{"formula": "CaCl2", "sg": "C2/m", "xc": "r²SCAN, harmonic", "lowest optical phonon at Γ (negative if imaginary) by r2SCAN [cm⁻¹]": 34, "highest phonon at Γ without the LO shift by r2SCAN [cm⁻¹]": 302, "lowest phonon among the waves that double the cell (negative if imaginary) by r2SCAN [cm⁻¹]": 16, "most imaginary phonon (negative, or 0 if there is none) by r2SCAN [cm⁻¹]": 0, "top of the phonon spectrum by r2SCAN [cm⁻¹]": 361, "mean phonon frequency by r2SCAN [cm⁻¹]": 152}